DFT results

LAK on r2SCAN geometries gives an O atom (bonded to 1 In, 1 Ga and 2 Zn at 1.90 to 2.15 Å) in non-crystalline InGaZnO4 formed by cooling at 3 kelvin per picosecond (quenched structure 8, no defects) (remark: such values missed their lab check; a learned potential made the glass) an electric quadrupole coupling constant C_Q of the O-17 nucleus of 2.88 MHz.